amorphous In-Zn oxide (In:Zn = 1:3), Zn atom (neighbours O at 1.79, 1.92 and 1.98 Å; nearest metal Zn at 2.58 Å; 2.53 Å from the defect) at an O vacancy (charge +2; the missing O was bonded to 4 Zn; nearest metals Zn at 2.4 Å, Zn at 2.5 Å, Zn at 2.5 Å, Zn at 2.6 Å and Zn at 2.8 Å) by HSE06 ΔSCF on r2SCAN geometries (remark: not checked against measurements; a learned potential made the glass; without the cell's charged background, about 0.2 eV higher per unit of positive charge) => Zn 2p core-level binding energy shift relative to the Zn average in the defect-free film 0.57 eV